Computed values

Q: What does SG4 give for La4NP2Sb (space group Cmcm)?
A: The calculated bandgap energy is 0.00 eV.

Q: What does HSE06 give for ordered Bi₂S₁.₅Se₁.₅ (space group Pmc2₁)?
A: The calculated bandgap energy is 1.63 eV.

Task: estimate the LDA result for a (010)-oriented surface of strontium silver bismuth selenide (SrAgBiSe₃) (space group P2₁/m) (6.3 Å film).
Answer: calculated bandgap energy 0.94 eV

Task: estimate the DD-r2SCANH result for Ba2Sr2Bi2S (space group I4/mmm).
Answer: calculated bandgap energy 1.34 eV

Task: estimate the LDA result for Nb₂Au intermetallic (space group Fmmm).
Answer: calculated bandgap energy 0.00 eV

Task: estimate the MS1 result for zirconium niobium oxide (ZrNbO₄) (space group I4₁md).
Answer: calculated bandgap energy 0.00 eV

Q: What does PBEsol give for Nb₄SiBi₂ (space group I4/mcm)?
A: The calculated bandgap energy is 0.00 eV.

Q: What does HSE12s give for Y₈IrZn₂ intermetallic (space group C2/m)?
A: The calculated bandgap energy is 0.00 eV.

Q: What does SOGGA11-X give for MgZnPb6S8 (space group P-1)?
A: The calculated bandgap energy is 2.67 eV.

Q: What does HSEsol give for ordered SrS₀.₈Se₀.₂ (space group C2/m)?
A: The calculated bandgap energy is 3.20 eV.

Task: estimate the r2SCAN+SOC result for a (110)-oriented surface of ZrPd₄Zn₅ intermetallic (space group P4/mmm) (8.7 Å film).
Answer: calculated bandgap energy 0.00 eV

Task: estimate the PBEsol result for Mn₂Al intermetallic (space group Fmmm) (remark: doubtful: it relaxed to a cell whose proportions differ from the given one's by over 8%).
Answer: calculated bandgap energy 0.00 eV

Task: estimate the HSE06 result for a (100)-oriented surface of TiPtAu intermetallic (space group P4/nmm) (10.1 Å film).
Answer: calculated bandgap energy 0.00 eV

Q: What does PBEsol+DMFT give for titanium cobalt arsenide (TiCo₂As₂) (space group P-3m1)?
A: The calculated bandgap energy is 0.00 eV.

Task: estimate the r2SCAN result for the (10-10) surface of V3Cr3Ge2 (space group R32) (3.8 Å film).
Answer: calculated bandgap energy 0.00 eV

Task: estimate the r2SCAN result for a (111)-oriented surface of niobium ruthenium boride (Nb₂Ru₆B) (space group Fm-3m) (13.6 Å film).
Answer: calculated bandgap energy 0.00 eV